When the Ti-Mo-Ru compound Ti2MoRu (#123) is calculated with r2SCAN (remark: without LO-TO splitting), the highest optical phonon frequency at Γ is 329 cm^-1.